Computed values

r2SCAN+rVV10 run on suspended 6-cation-layer-thick membrane cut parallel to the (101) plane of polar orthorhombic HfO₂ (Pmn2_1), (hkl) on the 3.4 × 5.1 × 3.8 Å cell, H₂O coverage of 2 per 26 Å² in-plane cell on each side, faces designated by the polarization before relaxation (remark: not checked against measurements; the film left that phase as it relaxed, and what it became depends on the search; sensitive to the arrangement of H) finished: vacuum level of the positively polarized surface relative to the negatively polarized surface = 0.10 eV
RPBE run on Ru substituting for Cu at the Σ5 (310)[001] symmetric tilt grain boundary in fcc Cu, one Ru atom per 0.20 nm² of boundary, pulled along its normal at 0 K with the lateral lattice held, 40-site bicrystal 3.6 Å across at its narrowest with boundaries 12 Å apart, strain counted from the clean bicrystal's length, tension positive (remark: not fully relaxed) finished: normal stress σn (ε = 18%) = 9.4 GPa, normal stress σn (ε = 21%) = 8.8 GPa
HSE06-D3(BJ)//r2SCAN+rVV10 run on bare AlN(101̄0), reaction Si2H6(g) → SiH3* + SiH3* (dissociative adsorption; SiH3 goes to the N atom and SiH3 to the Al atom) at two top atoms that face each other across a trough (bare Al and bare N), lateral cell size 1.23 nm² (remark: its k-points omit Γ, so the gap may be too wide) finished: computed thin-slab band gap with surface states for the starting surface = 4.17 eV, vacuum-referenced highest occupied level of the unreacted slab = -6.33 eV, vacuum-aligned lowest empty level of the slab before the surface reaction = -2.16 eV
r2SCAN ΔSCF on r2SCAN+rVV10 geometries run on hydroxylated α-Al2O3(0001), with 15.3 bridging OH per nm², O atom (in C4H10AlO3; bonded to H, O and Al; donating an H bond to O) of the adsorbed product of the step O-AlEt2* + O3 → O-AlEt(CH2CH2-OOOH)* (earlier: AlEt3 monomer binds at O-H and loses Et as C2H6), coverage 0.73 per nm² (remark: its lab check passed, but had no case like this; the product may have lower forms; less sure, as electrons probably drifted into a level that the hole pulls down) finished: O 1s binding energy (referenced to the vacuum level of the adsorbate-free surface, calibrated to one measured line) = 537.72 eV, O 1s BE shift from the substrate signal = 3.48 eV, O 1s XPS shift due to final-state effects, measured from the substrate's own peak = -0.01 eV
LAK on r2SCAN geometries run on a-In₂O₃, O atom (bonded to 4 In at 2.10 to 2.53 Å), quenched structure 6, no defects (remark: such values missed their lab check; a learned potential made the glass) finished: C_Q (e²qQ/h) of ¹⁷O = 1.25 MHz
hybrid DFT (HSE06) run on interstitial hydrogen near the interface between amorphous Y₂O₃ and the underlying amorphous SiO₂, 3.8 Å inside a-Y₂O₃ from interface 1, coordinated by 1 O (q = +2) or 3 Y (q = -1) (remark: one site in one model; the H stays a proton, with its electrons on the stack's own atoms; this method missed its lab check) finished: isotropic 89Y hyperfine splitting constant of the atom bearing the most spin density, in the 0 charge state = -68.9 MHz
r2SCAN+rVV10 run on ferroelectric t-KNbO₃(001) (P4mm) between (001)-oriented vanadium plates with no voltage across them, 17 cation planes thick, ending in KO, bcc V strained to fit the film, started as one domain, polarity named as it started (remark: not checked against measurements; the electrode is strained by up to 5.8%; the film split into two opposed domains, so its polarization and field are only means) finished: out-of-plane strain εzz in the middle of the film (vs. bulk at the same in-plane lattice constants) = -0.8 %
PBEsol on r2SCAN geometries run on TiSi (titanium monosilicide) (Pnma), vacancy-assisted manganese migration, replacing titanium, paired with a titanium vacancy, with b < c < a (remark: not checked against measurements) finished: impurity–vacancy binding energy (positive if attractive) = 0.24 eV
HISS run on a Ga vacancy near the interface of Si3N4 on the polar faces of Al0.25Ga0.75N, 3.9 Å into the Al0.25Ga0.75N from interface 2, the N face, (000-1), of Al0.25Ga0.75N against Si3N4, at a site bonded to 4 N (remark: one site in one model; a metastable level in HSE06; the defect moves or rebonds away from this site; the same calculation in HSE06 missed its lab check) finished: Fermi level position above the Al₀.₂₅Ga₀.₇₅N VBM where the stable charge state changes between +3 and +2 = 1.54 eV, Fermi level position above the Al₀.₂₅Ga₀.₇₅N VBM where the stable charge state changes between +2 and +1 = 0.70 eV
rev-vdW-DF2 run on bilayer of GaSe-type Ga2SSe (S-Ga-Ga-Se from the bottom) in AbbA BccB stacking, stacking sequence read from the bottom up, capital letters denote anions (remark: not checked against measurements) finished: energy of the valence band top measured from the vacuum level above = -5.646 eV, CBM energy referenced to the top-surface vacuum level = -4.060 eV
r2SCAN+rVV10 run on free-standing 6-cation-layer (101̄1) slab of hexagonal P-3m1 La₂O₃, indices based on a 3.9 × 3.9 × 6.1 Å unit cell, 2×1 supercell, coverage of 3 H₂O per 55 Å² on each side (remark: not checked against measurements) finished: relative energy vs. bulk hexagonal P-3m1 phase and free H₂O at 0 K = -87.4 meV per cation
r2SCAN ΔSCF on r2SCAN+rVV10 geometries run on bare GaAs(110) surface, Zr atom (bonded to 4 Cl, and to 2 As and Ga of the surface) of intact adsorbed ZrCl4, adsorbate coverage of 0.74 per nm² (remark: not checked against measurements; less sure, as electrons probably drifted into a level that the hole pulls down; less sure for a transition metal in a compound) finished: Zr 3d5/2 chemical shift referenced to the zirconium atom bonded to 4 Cl in the free ZrCl₄ molecule = -2.28 eV, screening term in ΔEB(Zr 3d5/2) relative to Zr bound to 4 Cl in ZrCl₄(g) = -2.26 eV
r2SCAN+rVV10 run on layered hexagonal (held flat) AlN with Mg on 12.5% of the cation sites and Hf on 12.5% of the cation sites, with the dopants filling whole columns along c, stress-free, Al36Mg6Hf6N48 cell finished: mean Al charge state from Bader partitioning, positive for electron loss = 2.52 e, mean Hf charge state from Bader partitioning, positive for electron loss = 2.35 e, mean Mg charge state from Bader partitioning, positive for electron loss = 1.71 e, mean N charge state from Bader partitioning, positive for electron loss = -2.40 e
r2SCAN+rVV10 run on amorphous LaAlO3, one Kr atom, at one cell's lowest site, centred 2.18 Å from the nearest atom of the undisturbed glass, closest contact Kr to O 2.83 Å (remark: not checked against measurements; a learned potential made the glass; bonds of the glass change; the energy may include a settling of the glass) finished: solution energy (relative to the free gas, negative if bound) = 1.60 eV, ZPE term in the dissolution energy = 0.02 eV
DFT (PBEsol) run on clean (1̄11) surface of ZrO₂ in the monoclinic phase, band of the skeletal bend at N bonded to two C and two Zr (mixed with the rock of CH3 bonded to N; the higher in wavenumber of 2 such; one mode per cell) at the reacting site after the step SiMe3(NMe2) → SiMe3* + NMe2*, A_cell = 1.3 nm² (remark: such values missed their lab check in r2SCAN+rVV10; the product may have lower forms) finished: band position (harmonic approximation) = 516 cm⁻¹
DFT (r2SCAN) run on V_O–2H complex near the o-Hf₀.₅Zr₀.₅O₂(100)/a-SiO₂ interface, distance from interface 1 into the amorphous SiO₂: 1.9 Å (remark: one site in one model; the defect moves or rebonds away from this site; a nearby site is lower; a lower state of another sort isn't counted; the passivant doesn't stay bonded at the defect; not checked against measurements) finished: energy required to remove 2 H as free atoms, with the charge staying at +2 = 7.43 eV, binding energy (positive if bound) relative to 2 free H atoms (Fermi level at the VBM of orthorhombic Hf0.5Zr0.5O2) = 9.49 eV
TASK on r2SCAN+rVV10 geometries run on a shorted capacitor of polar (Pca21) Hf0.5Zr0.5O2 (001) between W(110) electrodes, 8 cation planes thick, ordered alloy, bcc W strained to fit the film, abrupt single-domain model, polarization counted from cubic fluorite, with Mo in place of the metal of the electrode's first plane at its top interface (remark: not checked against measurements) finished: ferroelectric modulation of the two-interface mean electron barrier (P↑ minus P↓) = -0.30 eV
HSE06-D3(BJ)//r2SCAN+rVV10 with a ωB97M-V cluster correction run on α-cristobalite SiO₂(101) with a single-silanol density of 4.9 nm⁻², reaction O-SiH2(NEt2)* + OH → O-SiH2(NEtCHMe)* + H2O (hydrogen abstraction by a radical; following O-H* + SiH2(NEt2)2 → O-SiH2(NEt2)* + HNEt2; the grafted Si is bonded to one O of the surface), lateral cell size 1.63 nm² (remark: not checked against measurements; no saddle was found) finished: effective activation barrier E_eff (maximum height of any state above any preceding state, desorption included) = 0.20 eV
DFT (r2SCAN) run on GaN (gallium(III) nitride), sulfur incorporated on the nitrogen sublattice complexed with a vacancy on the nitrogen sublattice, net magnetization 1 μB (q = +1), 0 μB (q = 0) finished: configuration-coordinate difference ΔQ between the q = +1 and q = 0 equilibrium geometries = 2.61 amu^½ Å, maximum atomic displacement between charge states +1 and 0 = 0.17 Å
rev-vdW-DF2 run on pristine Al(111), ordered monolayer of the thiol C11H24OS (R-SH → RS* + ½ H2, R = 11-hydroxyundecyl), areal density 3.63 nm⁻², 1-molecule supercell (remark: this kind of calculation missed its lab check) finished: molecular layer thickness, taken as the vertical distance from the uncoated surface's top atom to the layer's top atom, H not counted = 12.0 Å
harmonic transition-state theory on rev-vdW-DF2 run on reaction Rh(cyclo[CCH2CH2CHCHCH2CH2CH])(EtCp)* → Rh(EtCp)* + cyclo[CCH2CH2CHCHCH2CH2CH]* on Rh(100) (remark: this method missed its lab check on barriers; an adsorbate's ring lies on the surface, and has nearly left its metal; a much lower path may exist; DFT didn't follow the whole path; the saddle is mainly another motion than the bond's breaking) finished: log10 kf(200 °C) in s⁻¹ = -4.6, log10 kf(300 °C) in s⁻¹ = -1.5, log10 kf(400 °C) in s⁻¹ = 0.7
HSE06 on r2SCAN geometries run on amorphous In-Zn oxide (In:Zn = 5:1), In atom (neighbours O at 2.07, 2.09, 2.09 and 2.12 Å; nearest metal In at 3.21 Å; 2.21 Å from the defect) at an O vacancy (charge +2; the missing O was bonded to 3 In; nearest metals In at 2.2 Å, In at 2.4 Å, In at 2.7 Å, Zn at 2.9 Å and In at 3.4 Å) (remark: such values missed their lab check, which had only other elements; a learned potential made the glass) finished: C_Q(¹¹⁵In) = 393 MHz, quadrupole asymmetry parameter η = 0.42
r2SCAN ΔSCF run on amorphous InGaO_x (In/Ga = 2/1), O atom (neighbours Ga at 1.89 Å (which has 5 O), Ga at 1.98 Å (5 O), In at 2.12 Å (5 O)), quenched structure 6, no defects (remark: not checked against measurements; a learned potential made the glass) finished: EB(O 1s) − ⟨EB(O 1s, defect-free film)⟩ = -0.03 eV
DFT (r2SCAN) run on an O vacancy with added S near the interface of amorphous HfO2 on amorphous InGaZnO4, 0.0 Å into the amorphous HfO2 from interface 1 (remark: one site in one model; the glass itself may hold the carrier; includes a wider rearrangement of the stack; the same calculation in HSE06 missed its lab check) finished: (+4/+2) charge transition level above the a-InGaZnO₄ VBM = 1.44 eV